- SnCdAu (F-43m): the bands' velocities (r²SCAN, with PBEsol's spin-orbit correction) plasma frequency (r2SCAN, with any SOC correction) 6.57 eV
- AuTc<sub>5</sub>Zr<sub>6</sub> (P-3m1), spin-orbit: if heavy: the bands' velocities (r²SCAN, with PBEsol's spin-orbit correction) plasma frequency (r2SCAN, with any SOC correction) 4.21 eV